Computed values

La on Si's site in a stack of amorphous SiO₂ between Ru(0001) electrodes with 1.1 more O per nm², in a-SiO₂, 4.5 Å from the outermost atomic plane of the electrode at interface 1, coordinated by 4 O, 10.5×10¹³ cm⁻²; LAK (remark: one site in one model; the defect moves or rebonds away from this site; includes another atom's leaving its site; includes a wider rearrangement of the stack; a lone defect's would differ; not checked against measurements); formation energy at the electrode's Fermi level (against double hcp La and Si) -2.70 eV
zinc blende AlN with La on 4.17% of the cation sites, stress-free, one quasi-random Al46La2N48 cell; r2SCAN (remark: the same calculation in HSE06 missed its lab check); calculated E_gap (counting any defect levels) 3.41 eV
HfSiO4 (I41/amd), Mg on Hf's site; r2SCAN (remark: this charge state isn't settled); magnesium Bader net charge at a total defect charge of +1 1.78 e
the aqueous half-reaction [RuO4] + H2O + H⁺ + e⁻ ⇌ [RuO3(OH)(H2O)]; ωB97M-V/C-PCM//B3LYP-D4 with no outer waters (remark: the same calculation in ωB97M-V/SMD missed its lab check); standard half-cell reduction potential versus SHE 1.22 V
electron-impact dissociative attachment of ReOBr gas forming ReO and Br⁻; r2SCAN-D4//ωB97X-D3(BJ) (remark: not checked against measurements; a ground state's spin is unsure; lacks the spin-orbit correction); Eth (thermochemical, 0 K) 0.89 eV
a free-standing (001) film of 6 cation layers cut from monoclinic (P21/c) ZrO2, with 3 H2O taken up on each face per 27 Å² cell; HSE06 on r2SCAN+rVV10 geometries (remark: not checked against measurements; some molecules are loosely bound and turn easily; sensitive to the arrangement of H; the k-mesh can miss a band edge); ionisation energy on the higher-vacuum-level side 7.91 eV; IP (surface with the lower vacuum level) 6.91 eV; EA (higher-vacuum-level surface) 2.55 eV; electron affinity (E_vac − EC), lower-E_vac surface 1.56 eV; calculated E_gap (counting any surface states) 5.36 eV
interstitial hydrogen in amorphous gallium zinc oxide (Ga:Zn = 5:1), simulation cell of 174 atoms, sample ID 7, Fermi level at the conduction band bottom, energies vs. ½H₂; HISS (remark: a learned potential made the glass; not checked against measurements); formation energy E^f[X^q] of the lowest-energy site, q = +1 0.39 eV; defect formation energy at the lowest-energy site (q = -1, only the hydride counted for q = -1) 0.20 eV
gas-phase electron-impact dissociative ionization e + RhCl₂(OH) → RhCl₂⁺ + OH + 2e; ωB97M-V//ωB97X-D3(BJ) (remark: not checked against measurements; a ground state's spin is unsure); Eth (thermochemical, 0 K) 12.43 eV